Computed values

When an O atom (bonded to 1 In and 3 Zn; 2.98 Å from the defect) at an O vacancy holding one H (charge -1; as H on metal; the missing O was bonded to 1 In and 3 Zn; nearest metals Zn at 1.9 Å, Zn at 2.0 Å, Zn at 2.1 Å, In at 2.6 Å and Zn at 3.1 Å) in amorphous oxide of In and Zn in the atomic ratio 1:5 is calculated with r2SCAN (remark: not checked against measurements; a learned potential made the glass; metals trap two of the electrons, and in HSE06 such forms are almost never as stable as charge +1; without the cell's charged background, about 0.2 eV higher per unit of positive charge; with the core hole its sign may differ), the ΔEB(O 1s, initial state) with respect to the pristine-film O average is -0.13 eV and the initial-state O 1s core-level binding energy shift relative to the same atom in the defect-free structure is -0.02 eV.
When an O atom (bonded to 3 Ga; 2.90 Å from the defect) at interstitial H (charge -1; as a hydroxyl; nearest metals Ga at 2.4 Å, Ga at 2.5 Å, Ga at 2.6 Å, Ga at 2.6 Å and Ga at 2.9 Å) in amorphous oxide of Ga and Zn in the atomic ratio 5:1 is calculated with r2SCAN (remark: not checked against measurements; a learned potential made the glass; metals trap two of the electrons; includes a lasting rearrangement of the glass; without the cell's charged background, about 0.2 eV higher per unit of positive charge; with the core hole its sign may differ), the ΔEB(O 1s, initial state) with respect to the pristine-film O average is -0.01 eV and the initial-state O 1s core-level binding energy shift relative to the same atom in the defect-free structure is 0.12 eV.
We ran r2SCAN on an O atom (bonded to 3 In and 1 Zn; 3.92 Å from the defect) at an O vacancy holding two H (charge 0; as two H on metals; the missing O was bonded to 4 In; nearest metals In at 2.1 Å, In at 2.3 Å, In at 2.4 Å, In at 2.8 Å and Zn at 3.7 Å) in amorphous oxide of In and Zn in the atomic ratio 2:1 (remark: not checked against measurements; a learned potential made the glass; with the core hole its sign may differ) and found that its ΔEB(O 1s, initial state) with respect to the pristine-film O average is -0.41 eV and its initial-state O 1s core-level binding energy shift relative to the same atom in the defect-free structure is 0.09 eV.
When an O atom (bonded to 1 In and 2 Ga; 3.01 Å from the defect) at an O vacancy holding two H (charge +2; as one H on metal and a hydroxyl; the missing O was bonded to 2 In and 1 Ga; nearest metals Ga at 1.9 Å, In at 2.7 Å, Ga at 3.0 Å, Ga at 3.2 Å and In at 3.4 Å) in amorphous oxide of In and Ga in the atomic ratio 1:2 is calculated with r2SCAN (remark: not checked against measurements; a learned potential made the glass; without the cell's charged background, about 0.2 eV higher per unit of positive charge; with the core hole its sign may differ), the ΔEB(O 1s, initial state) with respect to the pristine-film O average is 0.31 eV and the initial-state O 1s core-level binding energy shift relative to the same atom in the defect-free structure is -0.02 eV.
When an O atom (bonded to 2 Ga and 2 Zn; to 1 Ga and 2 Zn without the defect; 3.59 Å from the defect) at an O vacancy holding one H (charge -1; as H on metal; the missing O was bonded to 4 Zn; nearest metals Zn at 1.6 Å, Zn at 1.8 Å, Zn at 1.8 Å, Zn at 2.3 Å and Zn at 3.1 Å) in amorphous In-Ga-Zn oxide (In:Ga:Zn = 1:3:6) is calculated with r2SCAN (remark: not checked against measurements; a learned potential made the glass; metals trap two of the electrons, and in HSE06 such forms are almost never as stable as charge +1; without the cell's charged background, about 0.2 eV higher per unit of positive charge; with the core hole its sign may differ), the ΔEB(O 1s, initial state) with respect to the pristine-film O average is 0.21 eV and the initial-state O 1s core-level binding energy shift relative to the same atom in the defect-free structure is 0.15 eV.
When an O atom (bonded to 4 In; to 3 In without the defect; 3.73 Å from the defect) at interstitial H (charge -1; as a hydroxyl; nearest metals In at 2.6 Å, In at 2.6 Å, In at 2.7 Å, Ga at 3.1 Å and In at 3.1 Å) in amorphous In-Ga-Zn oxide (In:Ga:Zn = 4:1:1) is calculated with r2SCAN (remark: not checked against measurements; a learned potential made the glass; metals trap two of the electrons, and in HSE06 such forms are almost never as stable as charge +1; includes a lasting rearrangement of the glass; without the cell's charged background, about 0.2 eV higher per unit of positive charge; with the core hole its sign may differ), the ΔEB(O 1s, initial state) with respect to the pristine-film O average is -0.26 eV and the initial-state O 1s core-level binding energy shift relative to the same atom in the defect-free structure is 0.17 eV.
We ran r2SCAN on an O atom (bonded to 1 In and 3 Ga; 3.63 Å from the defect) at an O vacancy (charge 0; the missing O was bonded to 1 In and 2 Ga; nearest metals In at 1.8 Å, Ga at 1.8 Å, Ga at 2.7 Å, Ga at 3.0 Å and In at 3.6 Å) in amorphous oxide of In and Ga in the atomic ratio 2:1 (remark: not checked against measurements; a learned potential made the glass; the structure isn't a minimum in HSE06; it may ionize in a larger cell; with the core hole its sign may differ) and found that its ΔEB(O 1s, initial state) with respect to the pristine-film O average is 0.16 eV and its initial-state O 1s core-level binding energy shift relative to the same atom in the defect-free structure is 0.16 eV.
We ran r2SCAN on an O atom (bonded to 1 In, 1 Ga and 1 Zn; 3.12 Å from the defect) at an O vacancy (charge 0; the missing O was bonded to 1 In and 2 Ga; nearest metals Ga at 1.5 Å, Ga at 1.6 Å, In at 2.3 Å, Zn at 2.9 Å and Zn at 2.9 Å) in amorphous multicomponent oxide with In, Ga and Zn cations in a mole ratio of 1:2:1 (remark: not checked against measurements; a learned potential made the glass; with the core hole its sign may differ) and found that its ΔEB(O 1s, initial state) with respect to the pristine-film O average is -0.15 eV and its initial-state O 1s core-level binding energy shift relative to the same atom in the defect-free structure is -0.20 eV.
We ran r2SCAN on an O atom (bonded to 1 In and 3 Zn; to 1 In and 2 Zn without the defect; 2.68 Å from the defect) at interstitial H (charge -1; as H on metal; nearest metals Zn at 1.9 Å, In at 1.9 Å, Zn at 2.2 Å, Zn at 2.5 Å and Zn at 3.2 Å) in amorphous multicomponent oxide with In, Ga and Zn cations in a mole ratio of 1:1:4 (remark: not checked against measurements; a learned potential made the glass; usually not the lowest form at this charge; includes a lasting rearrangement of the glass; without the cell's charged background, about 0.2 eV higher per unit of positive charge; with the core hole its sign may differ) and found that its ΔEB(O 1s, initial state) with respect to the pristine-film O average is -0.14 eV and its initial-state O 1s core-level binding energy shift relative to the same atom in the defect-free structure is -0.09 eV.
We ran r2SCAN on an O atom (bonded to 1 In and 2 Ga; to 1 In, 2 Ga and 1 Zn without the defect; 2.48 Å from the defect) at an O vacancy holding one H (charge -1; as H on metal; the missing O was bonded to 2 Ga and 2 Zn; nearest metals Ga at 1.8 Å, Zn at 2.2 Å, Ga at 2.4 Å, Zn at 3.3 Å and Ga at 3.6 Å) in amorphous In-Ga-Zn oxide (In:Ga:Zn = 1:3:2) (remark: not checked against measurements; a learned potential made the glass; metals trap two of the electrons, and in HSE06 such forms are almost never as stable as charge +1; without the cell's charged background, about 0.2 eV higher per unit of positive charge; with the core hole its sign may differ) and found that its ΔEB(O 1s, initial state) with respect to the pristine-film O average is -0.28 eV and its initial-state O 1s core-level binding energy shift relative to the same atom in the defect-free structure is 0.13 eV.
When an O atom (bonded to 2 In, 1 Ga and 1 Zn; 2.40 Å from the defect) at an O vacancy holding two H (charge +2; as one H on metal and a hydroxyl; the missing O was bonded to 1 In, 1 Ga and 2 Zn; nearest metals Zn at 2.0 Å, Zn at 2.0 Å, In at 2.2 Å, Ga at 2.4 Å and Zn at 3.4 Å) in amorphous multicomponent oxide with In, Ga and Zn cations in a mole ratio of 1:1:2 is calculated with r2SCAN (remark: not checked against measurements; a learned potential made the glass; without the cell's charged background, about 0.2 eV higher per unit of positive charge; with the core hole its sign may differ), the ΔEB(O 1s, initial state) with respect to the pristine-film O average is 0.83 eV and the initial-state O 1s core-level binding energy shift relative to the same atom in the defect-free structure is 0.68 eV.
When an O atom (bonded to 2 In and 1 Zn; to 3 In and 1 Zn without the defect; 2.45 Å from the defect) at interstitial H (charge +1; as a hydroxyl; nearest metals In at 2.7 Å, Zn at 2.7 Å, In at 2.8 Å, In at 2.9 Å and In at 3.2 Å) in amorphous oxide of In and Zn in the atomic ratio 5:1 is calculated with r2SCAN (remark: not checked against measurements; a learned potential made the glass; includes a lasting rearrangement of the glass; without the cell's charged background, about 0.2 eV higher per unit of positive charge; with the core hole its sign may differ), the ΔEB(O 1s, initial state) with respect to the pristine-film O average is 0.24 eV and the initial-state O 1s core-level binding energy shift relative to the same atom in the defect-free structure is -0.20 eV.
We ran r2SCAN on an O atom (bonded to 2 In and 1 Ga; 3.68 Å from the defect) at an O vacancy with one H 3.0 Å away (charge +1; as H on metal; the missing O was bonded to 2 In and 2 Ga; the metals nearest to the vacant site are In at 2.2 Å, Ga at 2.4 Å, Ga at 2.4 Å, In at 2.8 Å and Ga at 3.4 Å) in amorphous oxide of In and Ga in the atomic ratio 1:1 (remark: not checked against measurements; a learned potential made the glass; without the cell's charged background, about 0.2 eV higher per unit of positive charge; with the core hole its sign may differ) and found that its ΔEB(O 1s, initial state) with respect to the pristine-film O average is -0.29 eV and its initial-state O 1s core-level binding energy shift relative to the same atom in the defect-free structure is -0.07 eV.
When an O atom (bonded to 2 Ga and 1 Zn; 2.99 Å from the defect) at interstitial H (charge +1; as a hydroxyl; nearest metals Zn at 2.4 Å, Zn at 2.4 Å, Zn at 2.4 Å, Zn at 2.7 Å and Ga at 2.7 Å) in amorphous oxide of Ga and Zn in the atomic ratio 1:1 is calculated with r2SCAN (remark: not checked against measurements; a learned potential made the glass; without the cell's charged background, about 0.2 eV higher per unit of positive charge; with the core hole its sign may differ), the ΔEB(O 1s, initial state) with respect to the pristine-film O average is 0.15 eV and the initial-state O 1s core-level binding energy shift relative to the same atom in the defect-free structure is 0.01 eV.
When an O atom (bonded to 2 In and 1 Ga; 3.83 Å from the defect) at interstitial H (charge +1; as a hydroxyl; nearest metals Ga at 2.4 Å, Ga at 2.5 Å, Ga at 3.2 Å, Ga at 3.2 Å and In at 3.5 Å) in amorphous multicomponent oxide with In, Ga and Zn cations in a mole ratio of 2:3:1 is calculated with r2SCAN (remark: not checked against measurements; a learned potential made the glass; includes a lasting rearrangement of the glass; without the cell's charged background, about 0.2 eV higher per unit of positive charge; with the core hole its sign may differ), the ΔEB(O 1s, initial state) with respect to the pristine-film O average is -0.44 eV and the initial-state O 1s core-level binding energy shift relative to the same atom in the defect-free structure is 0.03 eV.
We ran r2SCAN on an O atom (bonded to 3 In and 1 Ga; 2.49 Å from the defect) at an O vacancy (charge 0; the missing O was bonded to 2 In, 1 Ga and 1 Zn; nearest metals In at 1.7 Å, Ga at 1.8 Å, Zn at 2.2 Å, In at 2.4 Å and In at 3.4 Å) in amorphous multicomponent oxide with In, Ga and Zn cations in a mole ratio of 3:2:1 (remark: not checked against measurements; a learned potential made the glass; with the core hole its sign may differ) and found that its ΔEB(O 1s, initial state) with respect to the pristine-film O average is 0.28 eV and its initial-state O 1s core-level binding energy shift relative to the same atom in the defect-free structure is 0.36 eV.
When an O atom (bonded to 1 In and 3 Zn; 3.14 Å from the defect) at interstitial H (charge -1; as a hydroxyl; nearest metals Zn at 2.5 Å, Zn at 2.6 Å, Zn at 2.7 Å, Zn at 2.7 Å and Zn at 2.8 Å) in amorphous oxide of In and Zn in the atomic ratio 1:3 is calculated with r2SCAN (remark: not checked against measurements; a learned potential made the glass; it may ionize in a larger cell; metals trap two of the electrons, and in HSE06 such forms are almost never as stable as charge +1; includes a lasting rearrangement of the glass; without the cell's charged background, about 0.2 eV higher per unit of positive charge; with the core hole its sign may differ), the ΔEB(O 1s, initial state) with respect to the pristine-film O average is -0.42 eV and the initial-state O 1s core-level binding energy shift relative to the same atom in the defect-free structure is -0.03 eV.
We ran r2SCAN on an O atom (neighbours In at 2.00 Å (which has 5 O), In at 2.04 Å (5 O), In at 2.10 Å (5 O); 2.44 Å from the defect) at an O vacancy holding two H (charge 0; as two H on metals; the missing O was bonded to 1 In, 1 Ga and 2 Zn; nearest metals Ga at 1.6 Å, Zn at 1.9 Å, In at 2.5 Å, Zn at 2.7 Å and Zn at 3.4 Å) in amorphous multicomponent oxide with In, Ga and Zn cations in a mole ratio of 4:2:3 (remark: not checked against measurements; a learned potential made the glass; with the core hole its sign may differ) and found that its ΔEB(O 1s, initial state) with respect to the pristine-film O average is -0.53 eV and its initial-state O 1s core-level binding energy shift relative to the same atom in the defect-free structure is -0.86 eV.
When an O atom (bonded to 2 Ga and 1 Zn; 3.87 Å from the defect) at interstitial H (charge -1; as a hydroxyl; nearest metals Ga at 2.5 Å, Ga at 2.7 Å, Ga at 3.1 Å, Ga at 3.3 Å and Ga at 3.3 Å) in amorphous oxide of Ga and Zn in the atomic ratio 2:1 is calculated with r2SCAN (remark: not checked against measurements; a learned potential made the glass; metals trap two of the electrons; includes a lasting rearrangement of the glass; without the cell's charged background, about 0.2 eV higher per unit of positive charge; with the core hole its sign may differ), the ΔEB(O 1s, initial state) with respect to the pristine-film O average is 0.02 eV and the initial-state O 1s core-level binding energy shift relative to the same atom in the defect-free structure is -0.10 eV.
We ran r2SCAN on an O atom (bonded to 2 In and 1 Ga; 2.86 Å from the defect) at an O vacancy (charge 0; the missing O was bonded to 4 In; nearest metals In at 1.7 Å, In at 2.3 Å, In at 2.6 Å, In at 2.7 Å and Ga at 2.9 Å) in amorphous oxide of In and Ga in the atomic ratio 3:1 (remark: not checked against measurements; a learned potential made the glass; it may ionize in a larger cell; with the core hole its sign may differ) and found that its ΔEB(O 1s, initial state) with respect to the pristine-film O average is 0.40 eV and its initial-state O 1s core-level binding energy shift relative to the same atom in the defect-free structure is 0.13 eV.
We ran r2SCAN on an O atom (bonded to 3 Ga; 2.44 Å from the defect) at an O vacancy holding two H (charge +2; as one H on metal and a hydroxyl; the missing O was bonded to 3 Ga; nearest metals Ga at 1.9 Å, Ga at 2.2 Å, Ga at 2.3 Å, In at 3.5 Å and Ga at 3.7 Å) in amorphous In-Ga oxide (In:Ga = 1:5) (remark: not checked against measurements; a learned potential made the glass; without the cell's charged background, about 0.2 eV higher per unit of positive charge; with the core hole its sign may differ) and found that its ΔEB(O 1s, initial state) with respect to the pristine-film O average is 0.41 eV and its initial-state O 1s core-level binding energy shift relative to the same atom in the defect-free structure is 0.33 eV.
When an O atom (bonded to 2 In and 3 Zn; to 2 In and 2 Zn without the defect; 3.62 Å from the defect) at an O vacancy with one H 4.1 Å away (charge -1; as H on metal; the missing O was bonded to 2 In and 2 Zn; the metals nearest to the vacant site are Zn at 1.6 Å, In at 1.8 Å, In at 2.5 Å, In at 3.1 Å and Zn at 3.3 Å) in amorphous oxide of In and Zn in the atomic ratio 1:1 is calculated with r2SCAN (remark: not checked against measurements; a learned potential made the glass; metals trap two of the electrons, and in HSE06 such forms are almost never as stable as charge +1; without the cell's charged background, about 0.2 eV higher per unit of positive charge; with the core hole its sign may differ), the ΔEB(O 1s, initial state) with respect to the pristine-film O average is -0.34 eV and the initial-state O 1s core-level binding energy shift relative to the same atom in the defect-free structure is -0.14 eV.
We ran r2SCAN on an O atom (bonded to 2 Ga and 1 Zn; 3.76 Å from the defect) at interstitial H (charge +1; as a hydroxyl; nearest metals Ga at 2.6 Å, In at 2.7 Å, In at 2.7 Å, Ga at 3.0 Å and Zn at 3.4 Å) in amorphous InGaZnO4 (remark: not checked against measurements; a learned potential made the glass; includes a lasting rearrangement of the glass; without the cell's charged background, about 0.2 eV higher per unit of positive charge; with the core hole its sign may differ) and found that its ΔEB(O 1s, initial state) with respect to the pristine-film O average is 0.20 eV and its initial-state O 1s core-level binding energy shift relative to the same atom in the defect-free structure is -0.07 eV.
We ran r2SCAN on an O atom (bonded to 1 In, 1 Ga and 1 Zn; 2.89 Å from the defect) at an O vacancy holding one H (charge -1; as H on metal; the missing O was bonded to 2 In, 1 Ga and 1 Zn; nearest metals In at 1.8 Å, In at 2.2 Å, Ga at 2.4 Å, Zn at 2.8 Å and Zn at 3.4 Å) in amorphous multicomponent oxide with In, Ga and Zn cations in a mole ratio of 2:1:3 (remark: not checked against measurements; a learned potential made the glass; it may ionize in a larger cell; metals trap two of the electrons, and in HSE06 such forms are almost never as stable as charge +1; includes a lasting rearrangement of the glass; without the cell's charged background, about 0.2 eV higher per unit of positive charge; with the core hole its sign may differ) and found that its ΔEB(O 1s, initial state) with respect to the pristine-film O average is -0.10 eV and its initial-state O 1s core-level binding energy shift relative to the same atom in the defect-free structure is -0.25 eV.